Computed values

r²SCAN+rVV10 predicts that NiCuSn2 [P-3m1] has a DOS near E_F (about ±0.4 eV) of 0.404 states/eV per atom.

r²SCAN+SOC predicts that tetragonal Ti2FeCoAl8 [I4/mmm, no. 139] has a DOS near E_F (about ±0.4 eV) of 0.372 states/eV per atom, a largest on-site spin moment of 1.140 μB and a maximum on-site orbital magnetic moment (absolute value) of 0.017 μB.

DFT-r2SCAN gives AlB2-type tantalum diboride a DOS near E_F (about ±0.4 eV) of 0.321 states/eV per atom, a direction-averaged Drude plasma frequency of 9.376 eV, an ab-plane unscreened plasma frequency of 9.240 eV, a ħω_p,c of 9.641 eV, an orientationally averaged ρλ figure of merit of 5.705 10⁻¹⁶ Ω m² and a bulk resistivity × MFP, basal plane of 5.792 10⁻¹⁶ Ω m².

MS1 gives hexagonal TaNb2N3 [P63mc, no. 186] a DOS near E_F (about ±0.4 eV) of 0.296 states/eV per atom.

HSEsol gives orthorhombic Pd9AlIn2 [Immm, no. 71] (+2.4% equibiaxial strain in (001), other strain components zero) a DOS near E_F (about ±0.4 eV) of 0.291 states/eV per atom, an E(ε) − E(0) of 19.31 meV/atom and an avg. in-plane stress (+ = tension) of 7.920 GPa.

DFT-HSE06 predicts that orthorhombic NiInSn [Ima2, no. 46] has a DOS near E_F (about ±0.4 eV) of 0.331 states/eV per atom and a frequency of the highest optical mode at Γ in the computed cell of 202.8 cm⁻¹.

DFT-PBEsol predicts that trigonal LiPt2Au9 [P-3m1, no. 164] has a DOS near E_F (about ±0.4 eV) of 0.345 states/eV per atom.

DFT-HSE06 gives La3Bi6SbAs2 [C2/m] (+1% biaxial strain in the (010) plane) a DOS near E_F (about ±0.4 eV) of 0.486 states/eV per atom, an E(ε) − E(0) of 2.057 meV/atom and an avg. in-plane stress (+ = tension) of 1.135 GPa.

WC predicts that orthorhombic V2ReCuAs2 [Imma, no. 74] has a DOS near E_F (about ±0.4 eV) of 0.553 states/eV per atom.

DFT-HSE06 gives trigonal GeSi5C5Sn [P3m1, no. 156] (at 10 gigapascals) a DOS near E_F (about ±0.4 eV) of 0.096 states/eV per atom.

BLYP predicts that trigonal ordered Sn0.25Ge1.75Pb [P3m1, no. 156] (remark: doubtful) has a DOS near E_F (about ±0.4 eV) of 0.328 states/eV per atom.

DFT-HSE06 predicts that Ni3SnN [Pm-3m] has a DOS near E_F (about ±0.4 eV) of 0.346 states/eV per atom.